| Compound | Symmetry | Case | Method | Remark | Result |
|---|---|---|---|---|---|
| SnAg2Se3 | Fdd2 | - | HISS | - | calculated energy separation between the highest filled and lowest empty states 0.632 eV |
| CrPSe4 | P-1 | neutral interstitial Li (Li_i), 36-atom simulation cell | HISS | - | calculated energy separation between the highest filled and lowest empty states 0.906 eV; net spin magnetic moment per cell 19 Bohr magnetons; maximum site-projected spin moment 3.645 Bohr magnetons |
| SrTa2O6 | Pnma | Re substituting for Ta, 1 in 8 | DSH | - | calculated energy separation between the highest filled and lowest empty states 2.718 eV; net spin magnetic moment per cell 2 Bohr magnetons |
| ordered TiPtGe0.75Si0.25 | R3m | neutral Ge vacancy (VGe) (site 3 of 3), 36-atom simulation cell | DFT (PBEsol) | - | calculated energy separation between the highest filled and lowest empty states 0.000 eV |
| ordered In0.625Ga0.125Al0.25As | Pm | neutral In vacancy (VIn) (site 5 of 5), 32-atom simulation cell | DFT-LDA | - | calculated energy separation between the highest filled and lowest empty states 0.000 eV |
| Si-III | - | substitutional Nb impurity (NbSi), 1-in-64 replacement | DFT (PBEsol) | - | calculated energy separation between the highest filled and lowest empty states 0.000 eV |
| Y4S3O4 | Amm2 | F-for-O substitution (FO) (site 2 of 3), 1-in-12 replacement | DFT-LDA | - | calculated energy separation between the highest filled and lowest empty states 0.000 eV |
| GeS2 | Fdd2 | Pt-for-Ge substitution (PtGe) (site 2 of 2), 1-in-12 replacement | DFT (r2SCAN) | - | calculated energy separation between the highest filled and lowest empty states 0.624 eV |
| MoCoGa | F-43m | Ni substituting for Co, 1 in 8 | hybrid DFT (HSE06) | - | calculated energy separation between the highest filled and lowest empty states 0.000 eV |
| SnSr2O4 | Pbam | neutral interstitial Sr (Sr_i), 28-atom simulation cell | hybrid DFT (HSE06) | - | calculated energy separation between the highest filled and lowest empty states 0.984 eV |
| ordered GaAs0.875Sb0.125 | P3m1 | Al-for-Ga substitution (AlGa) (site 8 of 8), 12.5% Al doping | DFT (PBEsol) | - | calculated energy separation between the highest filled and lowest empty states 0.000 eV |
| FeSi-type RuSi | P213 | Au-for-Si substitution (AuSi), 1-in-16 replacement | rSCAN | - | calculated energy separation between the highest filled and lowest empty states 0.000 eV |
| ordered Sn0.5Ge0.5S0.5Se1.5 | C2/m | neutral Sn-on-S antisite (SnS), 24-atom simulation cell | HSE06+D3(BJ) | doubtful: a label or description may not fit the structure that was computed | calculated energy separation between the highest filled and lowest empty states 0.000 eV |
| In4GaPSb4 | Cm | neutral Sb vacancy (site 4 of 4), 30-atom cell | DFT (r2SCAN) | - | calculated energy separation between the highest filled and lowest empty states 0.000 eV |
| MoO2Cl2 | Cc | neutral interstitial Mo (Mo_i), 30-atom simulation cell | hybrid DFT (HSE06) | - | calculated energy separation between the highest filled and lowest empty states 1.091 eV; net spin magnetic moment per cell 2 Bohr magnetons |
| ordered Ge2.75Si0.25C | Pm | N-for-C substitution (NC) (site 1 of 4), 1-in-8 replacement | hybrid DFT (HSE06) | - | calculated energy separation between the highest filled and lowest empty states 0.000 eV |